Simulation summary

Compound  Case  Method  Remark  Result
initially bare Al(111), then modified (added Br: 1.2 per nm²)  recoil ejection of Br from the surface, kick along the outward normal to the Br atom, which has 1 Br-Al bond to the surface and is outermost, 0.83 nm² cell at 0 K  r2SCAN+rVV10 on r2SCAN geometries  the same calculation in r2SCAN missed its lab check on differences between elements' cohesive energies  frozen-atom removal energy (to take neutral Br far away with every atom frozen) 3.18 eV
rearranged form of bare monoclinic HfO2(001), then modified (O replaced by 2 Cl: 5.7 per nm²)  recoil ejection of HfCl4 from the surface, kick along the outward normal to the group HfCl4 as a whole with ligands that it shared with its neighbours, which has 1 Hf-O and 2 Cl-Hf bonds to the surface and whose Hf lies 1.98 Å below the highest atom, 1.06 nm² cell at 0 K  r²SCAN  not checked against measurements  frozen-atom removal energy (to take neutral HfCl4 far away with every atom frozen) 4.13 eV
rearranged form of amorphous Al2O3 with OH, then modified (added HF: 1.8 per nm²)  recoil ejection of AlF2 from the surface, kick along the outward normal to the group AlF2 as a whole, which has 2 Al-O bonds to the surface and whose Al lies 1.68 Å below the highest atom, 1.11 nm² cell at 0 K  PBEsol on r2SCAN geometries  not checked against measurements; a learned potential made the glass  frozen-atom removal energy (to take neutral AlF2 far away with every atom frozen) 7.90 eV
(110) surface of molybdenum, initially bare, with 3.6 fluorine atoms added per square nanometer  recoil ejection of MoF from the surface, kick along the outward normal to the group MoF as a whole with ligands that it shared with its neighbours, which has 10 Mo-Mo and 2 F-Mo bonds to the surface and whose Mo lies 1.43 Å below the highest atom, 0.84 nm² cell at 0 K  r2SCAN+rVV10 on r2SCAN geometries  the same calculation in r2SCAN missed its lab check on differences between elements' cohesive energies  frozen-atom removal energy (to take neutral MoF far away with every atom frozen) 9.33 eV